Simulation summary

| crystal | case | functional | remark | result |
|---|---|---|---|---|
| Si-Si bond cleavage in SiF3-Si(SiH3)3 (a cluster model of silicon) by OH⁻ in aqueous solution | 3 further explicit waters, etchant at 1 mol/L, associative path | ωB97M-V/C-PCM//B3LYP-D4 | this method missed its lab check | Gibbs free energy barrier at 25 °C (largest rise from the reactants or any preceding minimum) 45.5 kJ mol⁻¹; log10(k_Eyring/s⁻¹) per bond at 25 °C with 1 mol/L etchant 4.8 |
| w-ZnO:Cd with Cd at 16.7% of cation sites | stress-free, one quasi-random Zn40Cd8O48 cell | r2SCAN+rVV10 | - | V per cation 24.66 Å^3; ratio of the c to the a lattice parameter 1.603; ⟨u⟩ 0.3813 |
| non-crystalline SiO2 with 4.1 surface OH groups per square nanometer | reaction O-H* + B2H6 → O-BH2* + BH3* + H2 (with further changes of bonds), 1.45 nm² cell, gas at 10 Pa | transition-state theory on optB88-vdW//r2SCAN+rVV10 | r2SCAN+rVV10 missed its lab check on sticking probabilities; one patch of a glass that a learned potential made; other bonds change too; the slab has a lower form | Arrhenius activation energy referenced to the adsorbed state at 250 °C 0.95 eV; log10 of the surface reaction rate constant relative to the adsorbed state, k in s⁻¹, T = 250 °C 1.9; log10 of the reverse rate constant in s⁻¹ at 250 °C 1.7; log10 of the reactive sticking probability at 250 °C -8.7 |
| freestanding (010)-oriented nonpolar Pbcn Hf0.5Zr0.5O2 thin film with a thickness of 4 cation layers | indexed on a 4.9 × 5.7 × 5.2 Å cell, Hf and Zr in alternate planes, bare | r2SCAN+rVV10 | not checked against measurements | ⟨dM–O⟩ for μ_2-O at the higher-E_vac surface 2.02 Å; average Bader charge of 2-fold cation-coordinated oxygen at the higher-vacuum-level surface -1.28 e; ⟨dM–O⟩ for μ_3-O at the higher-E_vac surface 2.09 Å; average Bader charge of 3-fold cation-coordinated oxygen at the higher-vacuum-level surface -1.32 e |